DFT results

filled skutterudite LaOs4P12, As incorporated on the P sublattice, 1 of 24 replaced by DFT (PBEsol) (remark: doubtful) → N(E) within ~0.4 eV of EF 0.236 states/eV per atom
Ga4AsBi3 in Amm2, Se substituting for As, 1 in 4 by PBE+D4 → N(E) within ~0.4 eV of EF 0.171 states/eV per atom
Ni1 Si4 Ti1 Zr2 in Pm by DFT (PBE) → N(E) within ~0.4 eV of EF 0.517 states/eV per atom
Ti2CO in R-3m, Hf substituting for Ti, 7.14% Hf by DFT (PBEsol) → N(E) within ~0.4 eV of EF 0.387 states/eV per atom
MAX-phase Ti2AlN, S incorporated on the N sublattice, 1 of 8 replaced by DFT (PBEsol) → N(E) within ~0.4 eV of EF 0.453 states/eV per atom
Nb1 O4 Zr1 in P-4m2, neutral native Zr interstitial, supercell of 24 atoms by DFT (PBE) (remark: doubtful) → N(E) within ~0.4 eV of EF 0.421 states/eV per atom
Nb1 Ru2 Ti1 in P4/mmm, Ag incorporated on the Ti sublattice, doped with 25% silver and biaxially strained by +1% in the (001) plane by DFT (PBE) (remark: doubtful) → N(E) within ~0.4 eV of EF 0.493 states/eV per atom
Co3Pt2Cu3 in P4mm, Ir substituting for Pt (next to 4 Co and 8 Cu), 12.5% Ir by DFT (PBEsol) → N(E) within ~0.4 eV of EF 0.902 states/eV per atom, spin polarization ratio near the Fermi energy -48.80 %, net spin magnetisation per cell 23.74 Bohr magnetons, maximum atom-resolved spin moment 1.739 Bohr magnetons
CsCl-type LiHg by r2SCAN meta-GGA → N(E) within ~0.4 eV of EF 0.298 states/eV per atom
S4 V1 W1 in P-6m2, Sb incorporated on the vanadium sublattice, 1 of 4 replaced by PBE+D3(BJ) → N(E) within ~0.4 eV of EF 0.328 states/eV per atom, net spin magnetisation per cell 0.004 Bohr magnetons, maximum atom-resolved spin moment 0.001 Bohr magnetons
NbMnSi in P-62m, Ga substituting for Si (next to 6 Mn and 3 Nb), 11.1% Ga by revTPSS → N(E) within ~0.4 eV of EF 0.703 states/eV per atom, spin polarization ratio near the Fermi energy 15.41 %, net spin magnetisation per cell 4.903 Bohr magnetons, maximum atom-resolved spin moment 1.227 Bohr magnetons
Ge1 P6 Si2 Zn3 in P31m by DFT (PBEsol) (remark: doubtful: the average over energy may be far from the value at the Fermi level itself, and can even change the other way) → N(E) within ~0.4 eV of EF 0.208 states/eV per atom